First-principles data

## monoclinic Sr3(SeO3)2I2 in C2, monoclinic
r2SCAN + spin-orbit coupling results
spin-splitting energy ΔE (VB): 0.00 meV
coefficient α of the SOC-induced valence-band spin splitting: 0.06 eV Å
conduction-electron spin splitting: 14 meV

## monoclinic Ga(NH3)2Cl3 in C2/m, monoclinic
r2SCAN + spin-orbit coupling results
spin-splitting energy ΔE (VB): 0.00 meV
coefficient α of the SOC-induced valence-band spin splitting: 0.00 eV Å
conduction-electron spin splitting: 0.00 meV
spin-splitting parameter α of the conduction band: 0.00 eV Å

## tetragonal AgAl3As2Se2 in P-4m2, tetragonal
r2SCAN + spin-orbit coupling results
spin-splitting energy ΔE (VB): 0.00 meV
conduction-electron spin splitting: 0.00 meV

## monoclinic InNbCl6 in C2/m, monoclinic
r2SCAN + spin-orbit coupling results
spin-splitting energy ΔE (VB): 0.00 meV
coefficient α of the SOC-induced valence-band spin splitting: 0.00 eV Å
conduction-electron spin splitting: 0.00 meV
spin-splitting parameter α of the conduction band: 0.00 eV Å

## orthorhombic Fr2PdSe2 in Immm, orthorhombic
r2SCAN + spin-orbit coupling results
spin-splitting energy ΔE (VB): 0.00 meV
coefficient α of the SOC-induced valence-band spin splitting: 0.00 eV Å
conduction-electron spin splitting: 0.00 meV
spin-splitting parameter α of the conduction band: 0.00 eV Å

## tetragonal AcCuOS in P4/nmm, tetragonal
r2SCAN + spin-orbit coupling results
spin-splitting energy ΔE (VB): 0.00 meV
coefficient α of the SOC-induced valence-band spin splitting: 0.00 eV Å
conduction-electron spin splitting: 0.00 meV
spin-splitting parameter α of the conduction band: 0.00 eV Å

## PbZrO3 in R-3c
r2SCAN + spin-orbit coupling results
spin-splitting energy ΔE (VB): 0.00 meV
coefficient α of the SOC-induced valence-band spin splitting: 0.00 eV Å
conduction-electron spin splitting: 0.00 meV
spin-splitting parameter α of the conduction band: 0.00 eV Å

## monoclinic C10H6O4 in P21/c, monoclinic
r2SCAN + spin-orbit coupling results
spin-splitting energy ΔE (VB): 0.00 meV
coefficient α of the SOC-induced valence-band spin splitting: 0.00 eV Å
conduction-electron spin splitting: 0.00 meV
spin-splitting parameter α of the conduction band: 0.00 eV Å

## Rb2TeI4 in I4/mmm
r2SCAN + spin-orbit coupling results
spin-splitting energy ΔE (VB): 0.00 meV
coefficient α of the SOC-induced valence-band spin splitting: 0.00 eV Å
conduction-electron spin splitting: 0.00 meV
spin-splitting parameter α of the conduction band: 0.00 eV Å

## monoclinic Li3Mg2BrO6 in C2/m, monoclinic
r2SCAN + spin-orbit coupling results
spin-splitting energy ΔE (VB): 0.00 meV
coefficient α of the SOC-induced valence-band spin splitting: 0.00 eV Å
conduction-electron spin splitting: 0.00 meV
spin-splitting parameter α of the conduction band: 0.00 eV Å

## monoclinic K3Sr2TaO6 in C2/m, monoclinic
r2SCAN + spin-orbit coupling results
spin-splitting energy ΔE (VB): 0.00 meV
coefficient α of the SOC-induced valence-band spin splitting: 0.00 eV Å
conduction-electron spin splitting: 0.00 meV
spin-splitting parameter α of the conduction band: 0.00 eV Å

## Rb3Ca2H7 in I4/mmm
r2SCAN + spin-orbit coupling results
spin-splitting energy ΔE (VB): 0.00 meV
coefficient α of the SOC-induced valence-band spin splitting: 0.00 eV Å
conduction-electron spin splitting: 0.00 meV
spin-splitting parameter α of the conduction band: 0.00 eV Å

## rhombohedral Ca3SiO5 in R3m
r2SCAN + spin-orbit coupling results
spin-splitting energy ΔE (VB): 0.00 meV
conduction-electron spin splitting: 0.00 meV

## Tl2PbTa2O7 in I4/mmm
r2SCAN + spin-orbit coupling results
spin-splitting energy ΔE (VB): 0.00 meV
coefficient α of the SOC-induced valence-band spin splitting: 0.00 eV Å
conduction-electron spin splitting: 0.00 meV
spin-splitting parameter α of the conduction band: 0.00 eV Å

## rhombohedral Ba3LaBiS6 in R-3c, rhombohedral
r2SCAN + spin-orbit coupling results
spin-splitting energy ΔE (VB): 0.00 meV
coefficient α of the SOC-induced valence-band spin splitting: 0.00 eV Å
conduction-electron spin splitting: 0.00 meV
spin-splitting parameter α of the conduction band: 0.00 eV Å

## rhombohedral yttrium(III) iodide (YI3) in R-3, rhombohedral
r2SCAN + spin-orbit coupling results
spin-splitting energy ΔE (VB): 0.00 meV
coefficient α of the SOC-induced valence-band spin splitting: 0.00 eV Å
conduction-electron spin splitting: 0.00 meV
spin-splitting parameter α of the conduction band: 0.00 eV Å